DFT results

[Cu(CH4N2S)(H2O)5]²⁺ dissolved in water, octahedral, doublet, ligand bound by 1 S; ligand, in any protonation state: thiourea / B3LYP-D4/C-PCM with 12 explicit outer waters / mean bond length from Cu to the ligand's S: 2.368 Å / mean bond length from Cu to water: 2.206 Å / number of hydrogen bonds donated to the outer waters: 9 / number of hydrogen bonds accepted from the outer waters: 2